When HgO2 [Pa-3] is calculated with hybrid DFT (HSE06) (remark: doubtful), the theoretical E_gap is 0.88 eV.